r2SCAN+rVV10 gives Cd(NH3)2Br2 (space group C2/m) an average atomic basin volume of cadmium from Bader analysis of 16.6 Å³, an average atomic basin volume of nitrogen from Bader analysis of 16.1 Å³, an average atomic basin volume of hydrogen from Bader analysis of 3.8 Å³ and an average atomic basin volume of bromine from Bader analysis of 37.1 Å³. r²SCAN predicts that Ba3YSn2O9 (space group P-3m1) has an average volume per atom of 15.1 Å^3/atom. r²SCAN gives Cr2FeNi9 (space group P4/mmm) an average atomic basin volume of chromium from Bader analysis of 9.8 Å³, an average atomic basin volume of iron from Bader analysis of 10.0 Å³ and an average atomic basin volume of nickel from Bader analysis of 11.4 Å³. r²SCAN gives FeNiCuGe2 (space group Pmma) a dNN(Ni–Ge) of 2.37 angstrom, a dNN(Fe–Ge) of 2.46 angstrom and a NN Cu–Cu separation of 2.50 angstrom. r²SCAN gives LiBa2Si3 (space group Fddd) a NN Si–Si separation of 2.39 angstrom, a dNN(Li–Si) of 2.66 angstrom and a dNN(Ba–Si) of 3.36 angstrom. r2SCAN+rVV10 shifted to the HSE06 gap gives KTl2CdCl5 (space group Immm) a long-wavelength refractive index of 1.87, a high-frequency dielectric constant of 3.48, an index of refraction at 589 nm of 1.92, a long-wavelength birefringence of 0.074, a double refraction for 589 nm light of 0.084 and an Abbe coefficient of 24. r²SCAN gives Ag3Zn7 (space group C2/m) an elastic modulus c44 of 50.9 GPa, an elastic modulus c55 of 17.8 GPa, an elastic modulus c66 of 47.8 GPa, an elastic modulus c15 of 11.6 GPa, an elastic modulus c25 of 5.0 GPa and an elastic modulus c35 of -16.3 GPa. HSE predicts that Mg2MnNbN4 (space group P2/m) has a calculated E_gap of 0.00 eV. r²SCAN gives Sc5Mn (space group C2/m) an electron count per formula unit in the interstitial region of 0.32. r2SCAN+rVV10 gives KTl2Sb (space group Cmcm) an average atomic basin volume of potassium from Bader analysis of 22.7 Å³, an average atomic basin volume of thallium from Bader analysis of 36.4 Å³ and an average atomic basin volume of antimony from Bader analysis of 39.3 Å³. r²SCAN predicts that Y4GaN2S (space group P-6m2) (remark: metallic, and in good metals electrons carry most of the heat) has a bulk-to-shear modulus ratio of 1.63, a vl of 6.09 km/s, a transverse sound velocity of 3.53 km/s, an average sound velocity of 3.92 km/s, a Debye temperature (ΘD) of 439 K and an amorphous limit of the lattice thermal conductivity of 1.0 W/(m·K). HSE predicts that CrRhAsO6 (space group P-31c) has a calculated E_gap of 0.22 eV.